{"formula": "CsLa(SO4)2 (cesium lanthanum sulfate)", "sg": "P2_1/c, No. 14", "xc": "r2SCAN shifted to the HSE06 gap", "refractive index in the long-wavelength limit": 1.61, "high-frequency relative permittivity": 2.58, "RI at 589 nm": 1.62, "long-wavelength birefringence": 0.023, "Δn at 589 nm": 0.025, "Abbe value": 85}
{"formula": "La2Ni4ZnGa3", "sg": "P-4m2, No. 115", "xc": "r2SCAN", "Ni–Ga nearest-neighbor distance [Å]": 2.41, "Ni–Zn nearest-neighbor distance [Å]": 2.45, "La–Ni nearest-neighbor distance [Å]": 3.17}
{"formula": "Pu(HF2)F3", "sg": "C2/c, No. 15", "xc": "r2SCAN+rVV10", "F 2p electron count per atom (filled states)": 5.4, "occupied F 2p band center relative to the valence band maximum [eV]": -3.89}
{"formula": "ordered Hf0.5Ti0.5Pd2Al", "sg": "P-6m2, No. 187", "xc": "r2SCAN", "mean Bader charge on hafnium atoms [e]": 1.84, "mean Bader charge on titanium atoms [e]": 1.53, "mean Bader charge on palladium atoms [e]": -1.71, "mean Bader charge on aluminum atoms [e]": 1.72}